{"formula": "zinc blende BP", "sg": "F-43m, #216", "case": "interstitial H (H_i), charge state -1", "xc": "r2SCAN", "isotropic on-site force constant of H [eV/Å²]": 4.0}
{"formula": "interstitial Cl in amorphous InGaZnO4", "case": "charge -1, as a chloride ion, with Cl bonded to Ga at 2.59 Å, Zn at 2.60 Å, In at 2.65 Å, In at 2.86 Å", "xc": "r2SCAN", "remark": "a learned potential made the glass", "highest harmonic LVM wavenumber of the defect in a rigid host [cm^-1]": 252, "Bader partial charge on that chlorine [e]": -0.69}
{"formula": "reaction TiF4* + AlH3* → AlH3F* + TiF3* on the Al-terminated Al3Ti(110) surface", "xc": "harmonic transition-state theory on r²SCAN+rVV10//rev-vdW-DF2", "remark": "the same calculation in rev-vdW-DF2 missed its lab check on barriers", "log10 of the forward reaction rate per site in s⁻¹ at unit coverages and 200 °C": 1.4, "log10 of the forward reaction rate per site in s⁻¹ at unit coverages and 300 °C": 3.4, "log10 of the forward reaction rate per site in s⁻¹ at unit coverages and 400 °C": 4.8}
{"formula": "a Si dangling bond (backed by three O) near the interface of SiO2 on Si0.75Ge0.25(110) strained to Si", "case": "4.3 Å into the amorphous SiO2 from interface 2, total charge 0, reaction: Si• + H2 → Si-H + H", "xc": "LC-ωPBE", "remark": "one path at one site in one model; the reactants have a lower arrangement; the products have a lower arrangement; the same calculation in HSE06 missed its lab check", "energy of reaction (final minus initial state) [eV]": 0.10}
{"formula": "bond scission of adsorbed SiH2I that gives SiH2* and I* on molybdenum (321)", "xc": "rev-vdW-DF2", "remark": "this method missed its lab check; the saddle is mainly another motion than the bond's breaking", "E_TS − E_IS, with the adsorbed reactant as initial state [eV]": 0.14}
{"formula": "hexagonal La2O3", "sg": "P-3m1, #164", "case": "vacancy on the La sublattice paired with a Mg-on-La substitution (V_La–Mg_La), at the lowest point of the migration energy curve", "xc": "PBEsol", "remark": "the pair may not be bound; a rival form or path lies close; not checked against measurements", "lowest diagonal component of the elastic dipole tensor in its principal axes, for charge state -4 and a Fermi level at the valence band edge (positive if it swells the crystal) [eV]": -0.8, "intermediate principal value of the elastic dipole tensor (positive = expansive) for charge state -4, Fermi level at the VBM [eV]": 2.4, "elastic dipole tensor, max. principal value (q = -4, E_F at VBM, > 0 for expansion) [eV]": 4.9}
{"formula": "gaseous Ni(NMe2)⁺", "case": "triplet, cation of: (dimethylamido)nickel", "xc": "ωB97M-V//ωB97X-D3(BJ)", "remark": "the singlet is spin-contaminated, so the true gap is probably about twice this", "triplet-to-singlet electronic energy change [eV]": 0.08}
{"formula": "amorphous Al2O3 surface with an OH density of 7.2 nm⁻²", "case": "tricarbonyl(cycloheptatriene)molybdenum adsorbed on a full inhibitor layer of acetic acid (bound by AcOH + OH* → C2H3O2* + H2O; 5.4 per nm²), 1.11 nm² supercell", "xc": "ωB97M-V//r²SCAN+rVV10", "remark": "not checked against measurements; one patch of a glass that a learned potential made; the reference layer relaxed to a lower form; the slab has a lower form", "adsorption energy for molecular (undissociated) adsorption, negative if favourable [eV]": -0.80}
{"formula": "β-Si3N4", "case": "O-on-N substitution paired with a C-on-Si substitution (O_N–C_Si), charge -2, spin 1/2, on the N site with 3 Si at a mean 1.74 Å, about C1 symmetry, nucleus: Si with 4 N at 1.71 to 1.74 Å, 2.51 Å from the atom with the most spin", "xc": "r²SCAN on HSE06 geometries", "remark": "the isotropic part lacks core polarization", "isotropic ²⁹Si hyperfine parameter A_iso [MHz]": -66.4, "anisotropic ²⁹Si hyperfine constant b (A∥ = a + 2b) [MHz]": -3.87}
{"formula": "gaseous Fe(OAc)2⁻", "case": "quartet, rearranged, anion of: bis(acetato)iron", "xc": "ωB97X-D3(BJ)", "Hirshfeld charge of the iron atom [e]": 0.10, "Hirshfeld spin on Fe": 2.91}
{"formula": "the aqueous cleavage of the Si-O bond of Si(OH)3-OH by water (helped by H3PO4)", "case": "3 further explicit waters, etchant at 1 mol/L, associative path", "xc": "LC-ωPBE-D3(BJ)/SMD//B3LYP-D4", "remark": "this method missed its lab check", "activation free energy at 25 °C (largest rise from the reactants or any earlier minimum) [kJ/mol]": 77.4, "lg(k/s⁻¹) per bond from Eyring theory at 25 °C and c(etchant) = 1 mol/L": -0.8}
{"formula": "PtSn4-type Sn4Ir", "case": "structure optimized with r2SCAN, axes chosen so that b > a > c", "xc": "r²SCAN + spin-orbit coupling + Boltzmann transport with a constant mean free path", "remark": "the same calculation in r2SCAN missed its lab check", "normal Hall coefficient at 295 K (low field along a, negative for n-type conduction) [×10⁻¹⁰ m³/C]": 3.45, "low-field Hall coefficient R_0 for H ∥ b at T = 295 K [×10⁻¹⁰ m³/C]": 3.90, "low-field ordinary R_H (295 K, H ∥ c) [×10⁻¹⁰ m³/C]": 2.42, "ordinary Hall effect (OHE) coefficient averaged over orientations at 295 K (weak field, negative for electrons) [×10⁻¹⁰ m³/C]": 3.26}
{"formula": "SiI2N(CH3)2/NbSi2(10-12) (Si-terminated)", "xc": "r²SCAN+rVV10//rev-vdW-DF2", "remark": "the same calculation in rev-vdW-DF2 missed its lab check; some starts fell apart, so it may be short-lived", "E_form relative to CH4, NH3, SiH4, HI and H2 gases [eV]": -1.59}
{"formula": "gas-phase reaction V(SH)4 → V(SH)3 + SH", "xc": "r²SCAN-D4//PBE0-D3(BJ)", "remark": "not checked against measurements", "bond dissociation enthalpy (BDE) at 298 K [kJ/mol]": 282.7}
{"formula": "gas-phase reaction Sc(Me-amd)Cp2 → Sc(CH3)Cp2 + CH3NCNCH3", "case": "Me-amd: N,N'-dimethylacetamidinate", "xc": "transition-state theory on r²SCAN-D4//PBE0-D3(BJ) with Lindemann falloff", "remark": "the same calculation in ωB97M-V missed its lab check on main-group rates; the saddle lies below the separated products; a bond opens before this saddle, over an unknown barrier", "upper bound on the rate constant as log10(k/s⁻¹), 300 °C, 100 Pa N2": -7.8}
{"formula": "gas-phase reaction BHCl2 → BHCl + Cl", "xc": "PBE0-D3(BJ)", "remark": "not checked against measurements", "enthalpy change for the reaction at 298 K [kJ/mol]": 504.6, "entropy of reaction at 298 K and 1 bar [J/(mol K)]": 137}
{"formula": "Ge", "case": "interstitial P (P_i)", "xc": "G0W0 from r²SCAN + r²SCAN relaxation energies", "remark": "an unsure finite-size correction; a lower state may be missing; spin-orbit coupling matters here, and is left out; a charge may not be stable; not converged with the cell's size; not checked against measurements", "(1+/0) CTL above the VBM [eV]": 0.47, "(0/1−) CTL above the VBM [eV]": 0.59}
{"formula": "O3 on 4H-SiC(0001) terminated by one H atom per surface Si atom", "case": "associative (non-dissociative) adsorption at 1.02 nm⁻²", "xc": "r²SCAN+rVV10", "remark": "at best metastable, as a reacted form is lower in r2SCAN+rVV10", "E_def,surf [eV]": 0.00, "deformation energy of the adsorbate [eV]": 0.00, "ΔE_int of the deformed adsorbate and slab [eV]": -0.18, "E_c^nl contribution to E_ads [eV]": -0.11, "change in zero-point energy upon adsorption [eV]": 0.02, "highest harmonic wavenumber of the adsorbate [cm^-1]": 1213}
{"formula": "free pair of neutral selenium and platinum atoms", "case": "lowest-energy state found, with respect to the isolated atoms", "xc": "scalar-relativistic PBE0", "remark": "not checked against measurements", "interaction potential at an internuclear distance of 0.35 Å [eV]": 9070.4, "interaction potential at an internuclear distance of 0.4 Å [eV]": 6229.3, "interaction potential at an internuclear distance of 0.45 Å [eV]": 4396.5, "interaction potential at an internuclear distance of 0.5 Å [eV]": 3135.9, "interaction potential at an internuclear distance of 0.6 Å [eV]": 1642.9, "interaction potential at an internuclear distance of 0.7 Å [eV]": 926.2}
{"formula": "bare GaSb(110)", "case": "reaction Al (adatom) + Ga (top layer) → Al (top layer) + Ga (adatom) (an adatom's exchange into the top layer), 1.58 nm² surface cell", "xc": "transition-state theory on rev-vdW-DF2//r²SCAN+rVV10", "remark": "not checked against measurements; its electronic state is in doubt", "base-10 logarithm of the barrier-crossing rate constant in s⁻¹ at 400 °C": 8.8, "base-10 logarithm of the barrier-crossing rate constant in s⁻¹ at 550 °C": 9.5, "base-10 logarithm of the barrier-crossing rate constant in s⁻¹ at 700 °C": 10.1}
{"formula": "methylated a-SiO2 slab modeling SiOCH, bearing 2.8 Si-CH3 groups and 1.4 OH groups per nm²", "case": "reaction [C4H7O2]* + Ru(EtCp)2 → EtCp* + [C4H7O2]Ru(EtCp) (Ru(EtCp)2 = bis(ethylcyclopentadienyl)ruthenium) at a full inhibitor layer of butanoic acid (bound by nPrCOOH + OH* → C4H7O2* + H2O; 0.7 per nm²), 10 Pa gas pressure, 1.45 nm² cell", "xc": "transition-state theory on r²SCAN+rVV10", "remark": "not checked against measurements; a higher saddle may lie on the way; from a constrained structure, not a true saddle; one patch of a glass that a learned potential made; the slab may have a lower form; with estimated vibrations", "common logarithm of the net per-site reaction rate in s⁻¹ at 150 °C, competition from other reactions ignored": -31.0, "common logarithm of the net per-site reaction rate in s⁻¹ at 250 °C, competition from other reactions ignored": -24.4, "common logarithm of the net per-site reaction rate in s⁻¹ at 350 °C, competition from other reactions ignored": -20.2}
{"formula": "V_Ga decorated with H near the a-SiO2/a-InGaZnO4 interface", "case": "2.6 Å from interface 1 on the amorphous InGaZnO4 side", "xc": "r2SCAN", "remark": "one site in one model; not checked against measurements", "binding energy with respect to atomic H (positive = exothermic binding), q = 0 → 0 [eV]": 5.25}
{"formula": "cyclo[CH2CH2CH2CHCHCH]* on Ir(211)", "xc": "rev-vdW-DF2", "remark": "this method missed its lab check", "formation energy ΔE_f with respect to gaseous CH4 and H2 [eV]": 2.95}
{"formula": "gaseous Ru(CO)4(CNMe)", "case": "name: tetracarbonyl(methyl isocyanide)ruthenium", "xc": "ωB97M-V//ωB97X-D3(BJ)", "remark": "not checked against measurements", "vertical ionization potential [eV]": 7.65, "adiabatic ionization energy (AIE) [eV]": 6.64, "adiabatic electron affinity for forming the anion as weakly bound fragments [eV]": 0.54, "E(neutral) − E(anion) at the optimised anion geometry (weakly bound fragments) [eV]": 2.71}
{"formula": "dissociation of SiH3Cl* into SiH2Cl* and H* on the Si-terminated HfSi(210) surface (lattice parameters b < c < a)", "xc": "rev-vdW-DF2", "remark": "this method missed its lab check; it probably has a faster way to split", "E_TS − E_IS, with the adsorbed reactant as initial state [eV]": 0.27, "apparent activation energy relative to the gas-phase reactant [eV]": -1.32}
{"formula": "clean (111) surface of platinum", "case": "MoCl5 adsorbed on a full inhibitor layer of aniline (bound by aniline → aniline*; 1.8 per nm²), 1.67 nm² supercell", "xc": "transition-state theory on optB88-vdW//r²SCAN+rVV10", "remark": "not checked against measurements; with estimated vibrations", "Arrhenius parameter E_a of molecular desorption at 400 °C [eV]": 2.19, "log10 of the rate constant for non-dissociative desorption in s⁻¹ at 250 °C": -2.9, "log10 of the rate constant for non-dissociative desorption in s⁻¹ at 400 °C": 1.8, "log10 of the rate constant for non-dissociative desorption in s⁻¹ at 550 °C": 4.8}
{"formula": "bare W(110)", "case": "F atom (bonded to 3 W of the surface; one of 2 alike) of reacted SF6 (split into FS (on W) and 5 × F (on W)), coverage 0.88 per nm²", "xc": "PBEsol ΔSCF on r²SCAN+rVV10 geometries", "remark": "not checked against measurements; other products may be lower", "F 1s core-level shift (CLS) from F bound to S in gas-phase SF6 after conversion to the vacuum scale by adding the adsorbate-free surface's work function [eV]": -5.15}
{"formula": "Pca2_1-phase ZrO2(100)", "case": "polar axis c, with water at a chemical potential of -1.0 eV from a free molecule's energy at 0 K, lowest termination found", "xc": "r²SCAN+rVV10", "remark": "not checked against measurements", "water coverage [H2O per nm²]": 3.9}
{"formula": "free pair of neutral carbon and bromine atoms", "case": "lowest state identified, spin-unrestricted SCF", "xc": "scalar-relativistic r²SCAN", "number of spin-up minus spin-down electrons with the atoms 0.4 Å apart": 3, "number of spin-up minus spin-down electrons with the atoms 0.45 Å apart": 3, "number of spin-up minus spin-down electrons with the atoms 0.5 Å apart": 3, "number of spin-up minus spin-down electrons with the atoms 0.6 Å apart": 3, "number of spin-up minus spin-down electrons with the atoms 0.7 Å apart": 3, "number of spin-up minus spin-down electrons with the atoms 0.8 Å apart": 1}
{"formula": "bare, unpassivated NiSi(010) (space group No. 62, Pnma setting, b shortest)", "case": "O atom (bonded to N, and to Si of the surface) of intact adsorbed NO, adsorbed at an areal density of 0.89/nm²", "xc": "PBEsol ΔSCF on r²SCAN+rVV10 geometries", "remark": "its lab check passed, but had no case like this; the thin slab distorts; the surface is metastable, as it has a lower form; at best metastable, as a reacted form is lower", "Fermi-referenced O 1s XPS binding energy calibrated to a single measured peak [eV]": 531.26}
{"formula": "gas-phase dissociative electron attachment e⁻ + In(allyl)2 → In(allyl) + allyl⁻", "xc": "B2GP-PLYP-D3(BJ)//ωB97X-D3(BJ)", "remark": "not checked against measurements; a structure keeps a stray imaginary mode", "reaction threshold energy from thermochemistry at 0 K [eV]": -0.20}
{"formula": "clean monoclinic HfO2(-111) slab", "case": "C atom (bonded to O and Mo, and to O of the surface) of intact adsorbed Mo(CO)6, adsorbed at an areal density of 0.76/nm²", "xc": "HSE06 ΔSCF on r²SCAN+rVV10 geometries", "remark": "not checked against measurements; less sure, as electrons probably drifted into a level that the hole pulls down", "core-level C 1s binding-energy shift (relative to C bonded to O and Mo in gaseous hexacarbonylmolybdenum) [eV]": -1.39}